r2SCAN+rVV10 predicts that Ca2 Sb2 Zn1 (space group Pm, No. 6) has a density of 4.74 g/cc, an energy relative to the most stable decomposition products of 0 meV per atom and a cohesive energy (E_coh) of 3.29 eV/atom. isotropic Eliashberg theory in r2SCAN predicts that ScC (space group Pmmn) has a T_c obtained from the isotropic Eliashberg equations with the r²SCAN functional of 4.4 K. DFT (r2SCAN) gives Al12 Cu12 Mg5 (space group I-43m, No. 217) a density of 4.86 g/cc, an energy relative to the most stable decomposition products of 87 meV per atom, a cohesive energy (E_coh) of 3.55 eV/atom and a density of states at the Fermi level of 0.31 per eV per atom. DFT (r2SCAN) predicts that Hg1 K1 Sb1 Te3 (space group P2_1/c, No. 14) has a net magnetization of 0.0 μB per atom. DFT (r2SCAN) gives Ba3 Li2 O16 S2 Si2 Zr1 (space group P-3, No. 147) an enthalpy of formation of -2.7 eV/atom. r2SCAN+U predicts that Co2 K1 Ni4 O12 Rb1 (space group C2/m, No. 12) has a modulus of elasticity in shear of 40 GPa and a Young's modulus of elasticity of 101 GPa. Boltzmann equation in r2SCAN predicts that Ir1 P1 Te1 (space group P2_13, No. 198) (temperature: 300) has a direction-averaged lattice contribution to the thermal conductivity at room temperature from Boltzmann transport theory at the r2SCAN level of 36.32 W/(m·K), a κ_lat along the lowest-conductivity axis (T = 300 K, BTE, r²SCAN) of 36.32 W/(m·K), a lattice thermal conductivity anisotropy ratio κ_max/κ_min at room temperature (BTE, r2SCAN) of 1.00, a mean relative phonon linewidth at room temperature (r2SCAN) of 0.2 % and a coherence fraction κ_C/(κ_P + κ_C) at room temperature from r2SCAN BTE calculations of 0.20 %. r2SCAN+U+rVV10 predicts that B3 F7 N2 V2 (space group P-6c2, No. 188) has a mean atomic volume of 13 Å³ per atom. r2SCAN+U+rVV10 gives Cs2MnZrTa2O6F6 (space group C2/m) (remark: the magnetic order is undecided) a maximum local moment m_max of 4.22 μB, a μ_0M of 0.00 T and an E(lowest non-FM order) − E(FM) of 0.0 meV per magnetic atom. DFT (r2SCAN) predicts that Si4 Ta1 V1 (space group P6_422, No. 181) has a density of 7.03 g/cc, an energy relative to the most stable decomposition products of 32 meV per atom, a cohesive energy (E_coh) of 5.65 eV/atom and a density of states at the Fermi level of 0.45 per eV per atom. r2SCAN+rVV10 gives CdBi2 (space group Pnnm) a mean atomic volume of 30 Å³ per atom. r2SCAN+rVV10 gives B2 C2 Mg3 O12 Si1 (space group C2, No. 5) an enthalpy of formation of -2.4 eV/atom. DFT (r2SCAN) predicts that Mo1 S2 Se2 Si1 (space group P3m1, No. 156) has a r2SCAN electronic dielectric constant of 9.81. r2SCAN+U with independent particles and r2SCAN+U's gap predicts that Cu1 Ho1 O3 (space group Pnma, No. 62) has a polarization-dependent absorption edge shift of 0.49 eV, an ε_∞ (IPA) of 9.72, an α(589 nm) of 32.54 per μm and a maximum theoretical power conversion efficiency (PCE) of a solar absorber layer 30 nm thick of 4.1 %. r2SCAN+rVV10 gives Al1 As8 In7 (space group F-43m, No. 216) a low-frequency dielectric constant of 15. r2SCAN with the coupling to phonons gives dicalcium nitride (space group R-3m, No. 166) a Sommerfeld coefficient γ (r2SCAN, SOC-corrected where applicable) of 2.05 mJ/(mol K²). Experimentally, GaSe (P-6m2) has an electronic permittivity of 6.73 (ε, in the basal plane, infrared reflectivity). r2SCAN with independent particles and HSE06's gap predicts that gallium(II) selenide (space group P-6m2, No. 187) has a polarization-dependent absorption edge shift of 1.24 eV, an ε_∞ (IPA) of 7.38, a maximum theoretical power conversion efficiency (PCE) of a solar absorber layer 500 nm thick of 19.7 % and an α(589 nm) of 1.18 per μm. DFT (r2SCAN) gives scandium carbodiimide (space group R-3c, No. 167) (temperature: 300) a lattice thermal conductivity κ_L in the c direction at room temperature from the phonon BTE with the r2SCAN functional of 6.29 W/(m·K). DFT (r2SCAN) gives C49 HfSi2 (space group Cmcm) a hyperbolic bandwidth of 0.00 eV, a CIELAB chroma of 1, a lightness in CIE L*a*b* colour space of 78, a redness (a*) of -1, a b* (yellowness/blueness) of 1 and a minimum plasma energy over polarizations of 2.69 eV. HSE06+D3 predicts that molybdenum diselenide (space group P6_3/mmc, No. 194) has a mean atomic volume of 19 Å³ per atom. r2SCANh predicts that Ca5 O15 Ta4 (space group P-3c1, No. 165) has a mean atomic volume of 13 Å³ per atom. HSE06 with independent particles, at long wavelengths predicts that Ba1 La2 Mn1 S4 Se1 (space group I4/mcm, No. 140) (wavelength: 193) has a HSE06 independent-particle refractive index in the long-wavelength limit of 2.47 and a long-wavelength birefringence in the independent-particle approximation with HSE06 bands of 0.033. r2SCANh gives Ca2 O6 Rh1 V1 (space group P2_1/c, No. 14) a low-frequency dielectric constant of 59. DFT (r2SCAN) predicts that Au2 In3 Sn1 (space group P-4m2, No. 115) has a net magnetization of 0.0 μB per atom.